Calculated properties

scalar-relativistic r2SCAN predicts that an isolated pair of neutral V and Mn atoms (lowest electronic state found, spin-unrestricted) has a number of excess majority-spin electrons at a distance of 0.5 Å of 2, a number of excess majority-spin electrons at a distance of 0.6 Å of 0.00, a number of excess majority-spin electrons at a distance of 0.7 Å of 0.00, a number of excess majority-spin electrons at a distance of 0.8 Å of 0.00, a number of excess majority-spin electrons at a distance of 0.9 Å of 0.00 and a number of excess majority-spin electrons at a distance of 1 Å of 0.00.